{"compound": "Ga3Zn4PdLa2", "space_group": "P-4m2, #115", "system": "Ga(La)⁰, 30-atom cell, from the pure elements", "method": "MACE-MPA-0 (machine-learned potential)", "defect formation enthalpy ΔH_f [eV]": 2.99}
{"compound": "HgBeS2", "space_group": "R3m, #160", "system": "(11-20) surface, 3.7 Å film", "method": "LDA", "remark": "doubtful: it includes the strain energy of another functional's geometry", "γ_surf [J m⁻²]": 0.41}